[WC] copper germanide (space group Pm-3m, cubic), at 9 GPa (remark: doubtful: the average over energy may be far from the value at the Fermi level itself, and can even change the other way): DOS within ~0.4 eV of E_F = 0.287 states/eV per atom
[MACE-MPA-0 (machine-learned potential)] GaVO2 (space group R-3m, rhombohedral) (remark: doubtful: it relaxed to a cell whose proportions differ from the given one's by over 8%): elastic modulus C44 = 45.52 GPa, ν (Hill average) = 0.239, polycrystalline longitudinal sound velocity = 5.653 km/s, polycrystalline shear wave velocity = 3.309 km/s, Debye temperature from elastic constants = 469.0 K
[GGA-PBEsol] IrFeCaGe2 (space group I-4m2, tetragonal): magnetic moment per atom = 0.2 μB/atom
[HSE06] Al7Ni3Pt2Rh2 (space group P4/mmm, tetragonal): E_form = -1.0 eV per atom
[HSE06+D3(BJ)] LuHBrI (space group P-3m1): computed E_gap = 4.0 eV
[HSE06] GaAlBe2Si2N6 (space group P1, triclinic): unit cell dimension a = 5.126 angstrom, b-axis lattice constant = 5.128 angstrom, unit-cell parameter c = 5.620 angstrom, density ρ = 3.882 g/cm^3, mean nearest-neighbour distance = 1.764 angstrom
[r²SCAN] FeRuSrO6 (space group P-31m, trigonal) (remark: not the ground state): DOS within ~0.4 eV of E_F = 0.401 states/eV per atom, electron spin polarization in an energy window around E_F = -22.65 %, largest atomic spin magnetic moment = 2.383 μB, energy relative to the ordered P312 structure = 36.82 meV per atom
[SCAN] SnCdPb2S4 (space group R3m, rhombohedral): computed E_gap = 0.7 eV